Computed values

[r²SCAN] rutile TiO2 in P42/mnm, interstitial C (remark: a lower state may be missing): unpaired electrons (charge +4) = 0.0, unpaired electrons (charge +3) = 1
[optB88-vdW//r2SCAN+rVV10] TiN(100) (clean surface), reaction MoF6 → MoF5* + F*, lateral cell area: 1.16 nm² (remark: r2SCAN+rVV10 missed its lab check on barriers; a structure isn't fully relaxed; the path was followed in a higher electronic state): activation barrier (from the adsorbed state) = 0.38 eV, transition-state energy (relative to the separated reactants) = -3.96 eV
[optB88-vdW//rev-vdW-DF2] Al(acac)(CH₃)/Mo(321), acac: acetylacetonate (remark: the same calculation in rev-vdW-DF2 missed its lab check): formation energy (against Al(s), CH4(g), H2O(g) and H2(g)) = 0.73 eV
[scalar-relativistic Hartree-Fock] pair of neutral Mg and Hf atoms in vacuum, spin treatment: unrestricted, state: lowest found (remark: unlike r2SCAN's): net number of unpaired spins (0.9 Å apart) = 4, net number of unpaired spins (1.5 Å apart) = 4, net number of unpaired spins (1.6 Å apart) = 2, net number of unpaired spins (1.8 Å apart) = 2, net number of unpaired spins (2 Å apart) = 2, net number of unpaired spins (2.2 Å apart) = 2
[ωB97X-D3(BJ)] gaseous Fe(acac)⁺, quintet, cation of: (acetylacetonato)iron: Fe-O distance (center to ligand) = 1.854 Å, O-Fe-O angle = 100 degrees
[r²SCAN] alpha-Al₂O₃ in R3̄c, C_Al–C_O pair, charge +3, C1 symmetry, local vibrational mode: the 3rd highest of 4, shared by the defect's C and C (remark: its lab check passed, but had no case like this; the structure may be metastable in r2SCAN): isotope shift of the harmonic wavenumber (¹³C in place of ¹²C at both of the defect's C) = -23.0 cm-1
[optB88-vdW//r2SCAN+rVV10] native oxide of Co metal (wurtzite CoO(0001) model, 5.7 bridging OH groups per nm²), inhibitor layer of butanethiol (bound by BuSH + OH* → C4H9S* + H2O), lateral cell area: 1.40 nm² (remark: r2SCAN+rVV10 missed its lab check on layers' densities and losses; this method nearly closes the oxide's gap): saturation coverage (until sites run out or further molecules gain over 1.0 eV less than the first) = 5.7 molecules per nm²
[PBEsol ΔSCF on r2SCAN+rVV10 geometries] bare a-InGaZnO₄, Cl atom (bonded to Mo, and to In of the surface) of intact adsorbed MoO2Cl2, adsorbate coverage of 0.86 per nm² (remark: not checked against measurements; one small patch, and a learned potential made the glass; partly dissociated, with a bond stretched by over 18%; at best metastable, as a reacted form is lower): core-level Cl 2p3/2 binding-energy shift (relative to Cl bonded to Mo in gaseous MoO2Cl2) = -1.79 eV
[HSE06] O vacancy with added H near the amorphous Al₂O₃/amorphous In₃GaZn₂O₈ interface, depth in a-In₃GaZn₂O₈ = 1.3 Å, relative to interface 1 (remark: one site in one model; a metastable level; the glass itself may hold the carrier; the passivant doesn't stay bonded at the defect; this method missed its lab check): transition level above valence band of amorphous In3GaZn2O8 (+2/+1) = 1.91 eV
[HSE06 on r2SCAN geometries] SiGe (space group F-43m) doped with Al to 1.5×10²¹ cm⁻³ (6.25% substitution of Si), ordered alloy, periodic dopants in charge state q = 0, undoped lattice parameters from r2SCAN, w/o SOC (remark: not checked against measurements): Fermi level below the valence band edge = 0.414 eV, Fermi level below the conduction band edge = 1.407 eV
[HSE06 (partly with r2SCAN force constants) + T-matrix and Boltzmann transport] β-Ga2O3 in C2/m, W on Ga's site, octahedral Ga site, charge +3, no free-carrier scattering, 1e20 defects/cm³, averaged over directions (remark: the same calculation in r2SCAN missed its lab check on dopants that give free carriers; the change in the bonds probably reaches beyond the atoms calculated): lattice thermal conductivity at 300 K (with only the defect's mass change) = 13.9 W/(m K)
[HISS] an O vacancy with added 2 H near the interface of amorphous Al2O3 on bixbyite In2O3(001), 0.0 Å into the bixbyite In2O3 from interface 1 (remark: one site in one model; shallow levels aren't counted; the passivant doesn't stay bonded at the defect; a nearby site is lower; a lower state of another sort isn't counted; its depth differs with its charge): stable charge with the Fermi level at the VBM of bixbyite In2O3 = 4 e, stable charge with the Fermi level at the CBM of bixbyite In2O3 = 2 e
[r2SCAN + spin-orbit coupling + Boltzmann transport with a constant mean free path] PdSn3 in Cmce, r2SCAN structure, axes b < c < a (remark: the same calculation in r2SCAN missed its lab check): ordinary weak-field Hall coefficient at 295 K (negative if electron-like) (field along a) = -4.85 ×10⁻¹⁰ m³/C, ordinary weak-field Hall coefficient at 295 K (negative if electron-like) (field along b) = 2.78 ×10⁻¹⁰ m³/C, ordinary weak-field Hall coefficient at 295 K (negative if electron-like) (field along c) = -1.81 ×10⁻¹⁰ m³/C, ordinary weak-field Hall coefficient at 295 K (negative if electron-like) (averaged over directions) = -1.29 ×10⁻¹⁰ m³/C
[RPBE//rev-vdW-DF2] the reaction cyclo[CCH2CH2CHCHCH2CH2CH]* → cyclo[CCH2CH2CCHCH2CH2CH]* + H* on Ir(211) (remark: not checked against measurements): reaction energy (each species adsorbed separately) = -0.25 eV
[HSE06-D3(BJ)//r2SCAN+rVV10] clean Si(001)-(2×1) with rebonded SB steps, reaction PH3(g) → PH2* + H* (dissociative adsorption) at the two atoms of the upper terrace's last dimer (bare Si and bare Si), 4.73 nm² slab cell (remark: not checked against measurements; a bare dimer is flat rather than buckled in some state; a structure isn't fully relaxed; other bonds change too; the steps were kept buckled, though a level form with spins is lower in some methods): reaction energy (from the separated reactants to the product) = -2.32 eV
[r2SCAN+rVV10] amorphous SiO₂ surface with Si-CH₃ species at an areal density of 4.1 nm⁻², F atom (in a molecule with no bond to the surface; bonded to C; one of 6 alike) of intact adsorbed hexafluoroacetylacetone (enol), adsorbate coverage of 0.69 per nm² (remark: one small patch, and a learned potential made the glass; at best metastable, as a reacted form is lower): bond length F-C = 1.35 Å, height above the adsorbate-free surface's top heavy atom = 1.8 Å
[HSE06] interstitial H near the interface of amorphous HfO2 on amorphous In3GaZn2O8, 6.3 Å into the amorphous In3GaZn2O8 from interface 1, bonded to 1 O at charge +1, bonded to 2 In at charge -1 (remark: one site in one model; its depth differs with its charge; this method missed its lab check): effective correlation energy U (charge 0) = -3.92 eV
[r2SCAN+rVV10] a 4-layer stack of BN in Ab Bc Ab Bc stacking, sites lettered from the bottom, anions in capitals, doped by two symmetric gates, carriers at 300 K, atoms held fixed (remark: not checked against measurements): share of the carriers on layer 1 from the bottom with 3×10¹³ holes per cm² = 0.46, share of the carriers on layer 2 from the bottom with 3×10¹³ holes per cm² = 0.05, share of the carriers on layer 3 from the bottom with 3×10¹³ holes per cm² = 0.19, share of the carriers on layer 4 from the bottom with 3×10¹³ holes per cm² = 0.31, share of the carriers on layer 1 from the bottom with 1×10¹³ holes per cm² = 0.47, share of the carriers on layer 2 from the bottom with 1×10¹³ holes per cm² = 0.07
[ωB97M-V/C-PCM//B3LYP-D4] aqueous cleavage of the Si-O bond of SiF-O at a corner of the cage Si4O6, whose other corners bear H (a cluster model of SiO2) by H3PO4, 3 additional explicit H₂O, etchant at 1 mol L⁻¹, associative reaction path (remark: this method missed its lab check): Gibbs energy of the fourth transition state relative to the separated reactants (Si-O breaks, 25 °C) = 25.4 kJ/mol, Gibbs energy of the product complex relative to the separated reactants (25 °C) = -61.2 kJ/mol
[rev-vdW-DF2] reaction Co(acac)3(g) + 3/2 SiH3Cl(g) → CoSi(s) + 9/4 CH3CHCHC(CH3)O(g) + 1/2 SiHCl3(g) + 15/4 CO(g) + 7/2 H2(g), acac: acetylacetonate (remark: this method missed its lab check, putting depositions too far uphill): electronic reaction energy = 5.03 eV, reaction free energy with each gas at 1 bar (200 °C) = -1.22 eV, reaction free energy with each gas at 1 bar (300 °C) = -2.36 eV, reaction free energy with each gas at 1 bar (400 °C) = -3.50 eV
[scalar-relativistic CCSD(T)] an isolated pair of neutral Mo and Os atoms, lowest electronic state found, relative to the separate atoms (remark: not checked against measurements; less sure, as one determinant describes the pair poorly): interaction energy (0.4 Å apart) = 7316.1 eV, interaction energy (1 Å apart) = 225.7 eV
[DD-PBE0 on HSE06 geometries] ZrHfO₄ in Pc, Ti_Hf center, polar orthorhombic phase, Hf and Zr in alternate (001) planes, charge +2, spin 1, about C1 symmetry, nucleus: O with 1 Ti at 1.94 Å, 2 Zr at 2.16 to 2.36 Å and 1 Hf at 2.31 Å, 2.66 Å from the atom with the most spin (remark: a lower, rearranged state exists): isotropic ¹⁷O hyperfine coupling a = -2.48 MHz, axial ¹⁷O hyperfine coupling b (A∥ = a + 2b) = -2.85 MHz, quadrupole coupling eQVzz/h of ¹⁷O = 1.30 MHz, net spin on the atom (in its Voronoi cell) = 0.031 electrons
[rev-vdW-DF2//r2SCAN+rVV10] bare W(110) slab, reaction Hf(NMe2)4 → Hf(NMe2)3* + NMe2* (Hf(NMe2)4 = tetrakis(dimethylamido)hafnium) at a full inhibitor layer of trimethoxy(propyl)silane (bound by Si(nPr)(OMe)3 → SiC5H13O2* + CH2O* + ½ H2; 2.0 per nm²), lateral cell area: 1.48 nm² (remark: not checked against measurements; the inhibitors move aside, over an unknown barrier): transition-state energy (relative to the separated reactants) = 1.14 eV, activation barrier (from the adsorbed state) = 1.87 eV, shift of the transition-state energy by the inhibitor (inhibited less uninhibited surface, each at its best site) = 4.14 eV, reaction energy (from the separated reactants to the adsorbed products) = 0.27 eV
[RPBE on rescaled rev-vdW-DF2 geometries] O in place of one Si atom 4.5 Å below the Mo/Si-terminated tetragonal MoSi2(110) surface (remark: the same calculation in rev-vdW-DF2 missed its lab check on pure metals): substitution energy (O taken from gaseous H2O minus H2, Si returned to solid Si) = 4.07 eV